Simulation summary

[rVV10] Ga2SeS (space group Cm): mean atomic volume = 24.0 Å³/atom
[r2SCAN meta-GGA] Ir8Fe (space group I4/mmm, tetragonal): net magnetic moment μ = 0.22 μ_B/atom
[DFT-LDA] PbCa7O4Po4 (space group I-42m, tetragonal): electron effective mass m* = 0.37 m₀
[r2SCAN meta-GGA] PtIr5 (space group Cmmm, orthorhombic), (010)-oriented surface, 17.3 Å thick film: average DOS within approximately ±0.2 eV of the Fermi level = 1.105 states/eV per atom
[r2SCAN meta-GGA] Pb8S4SeTe3 (space group P-1, triclinic), neutral lead-on-sulfur antisite (site 1 of 2), 32-atom supercell, referenced to the pure elements: defect formation energy = 2.98 eV
[r2SCAN+D3(BJ)] YLa3O6 (space group R-3, rhombohedral), phosphorus atom occupying an oxygen lattice site (site 1 of 2), substitution level 1/24: substitution energy E_sub = 7.04 eV
[HSE06 hybrid DFT] Ru3GeSi2 (space group P4/mmm, tetragonal), (110)-oriented surface, 6.2 Å thick film: average DOS within approximately ±0.2 eV of the Fermi level = 0.354 states/eV per atom
[DFT (PBEsol)] HfRhCoGa (space group F-43m): elastic modulus C12 = 173.7 GPa, elastic modulus C44 = 88.35 GPa, maximum spin magnetic moment on a single atom = 0.698 μ_B, VRH Poisson's ratio = 0.363, aggregate compressional wave velocity VP = 4.768 km/s, transverse acoustic velocity vT in polycrystalline form = 2.208 km/s
[r2SCAN meta-GGA] Ga4B3As7 (space group Cm, monoclinic), neutral vacant gallium site (site 1 of 4), 42-atom supercell: mean outward NN displacement Δr around the defect = -0.296 Å, displacement d_max of the most displaced host atom = 0.309 Å
[r2SCAN meta-GGA] AuCu3La2As4 (space group P-4m2, tetragonal), neutral arsenic-on-copper antisite (4-fold site), 40-atom supercell: average DOS within approximately ±0.4 eV of the Fermi level = 0.308 states/eV per atom
[r2SCAN meta-GGA] Zn5YMg7 (space group C2, monoclinic), gallium atom occupying a zinc lattice site (12-fold site), substitution level 1/10: average DOS within approximately ±0.4 eV of the Fermi level = 0.287 states/eV per atom
[r2SCAN+rVV10] AlFeLa2O6 (space group C2/m, monoclinic), cadmium atom occupying an iron lattice site, substitution level 1/4 (remark: not the ground state): total magnetic moment per cell = 14 μ_B, maximum spin magnetic moment on a single atom = 4.025 μ_B